DFT results

* open-framework elemental silicon (Si24), substitutional N, site 8f at 0 0.03 0.09: r2SCAN with HSE06 band edges unpaired electrons (charge +1) 0.00, unpaired electrons (charge 0) 1, unpaired electrons (charge -1) 0.00
* cubic diindium trioxide, W at the In position: HSE06 (remark: shallow levels aren't counted) only stable charge 3 e
* m-zirconium(IV) oxide, Ta at the Zr position neighboring La at the Zr position: HSE06 (remark: the host may rearrange around La_Zr–Ta_Zr(+2); the host may rearrange around La_Zr(+1)) binding energy (positive if they attract) (La_Zr(+1) + Ta_Zr(+1) → La_Zr–Ta_Zr(+2)) 0.08 eV
* α-quartz silicon(IV) oxide (space group P3<sub>2</sub>21), C at the O position neighboring C at the O position: r2SCAN transition level above valence band (0/-1) 5.01 eV